{"formula": "K2NaAs", "sg": "F-43m", "xc": "HSE", "calculated energy band gap [eV]": 1.17}
{"formula": "MnPb2", "sg": "I4/mcm", "case": "on the lattice of MnSn2", "xc": "HSE", "calculated energy band gap [eV]": 0.00}
{"formula": "Cd5MgSSe5", "sg": "R3, no. 146", "xc": "HSE", "calculated energy band gap [eV]": 1.97}
{"formula": "Rb2PoBr6", "sg": "I4/m, no. 87", "xc": "r²SCAN0+SOC", "calculated energy band gap [eV]": 3.25}
{"formula": "BaHfAs2O8", "sg": "C2/m, no. 12", "xc": "DD-r²SCANH", "calculated energy band gap [eV]": 7.98}
{"formula": "Ba2PtGa", "sg": "R3m, no. 160", "xc": "HSE", "calculated energy band gap [eV]": 0.00}
{"formula": "HfTiIr6", "sg": "Fm-3m, no. 225", "xc": "HSE12s", "calculated energy band gap [eV]": 0.00}
{"formula": "NaSrTeI", "sg": "R3m, no. 160", "xc": "HSE", "calculated energy band gap [eV]": 3.38}
{"formula": "CrNiF6", "sg": "R-3, no. 148", "xc": "PBEsol+SOC", "calculated energy band gap [eV]": 0.00}
{"formula": "pyrochlore-type indium pyrosilicate", "xc": "r²SCAN0+SOC", "calculated energy band gap [eV]": 5.10}
{"formula": "Hf4ZrS9Te", "sg": "P3m1", "case": "+3% uniaxial strain along [11-20], other dimensions held", "xc": "rVV10", "calculated energy band gap [eV]": 0.00}
{"formula": "Al2BPAs2", "sg": "P3m1, no. 156", "case": "under 12 GPa", "xc": "r²SCAN", "calculated energy band gap [eV]": 0.67}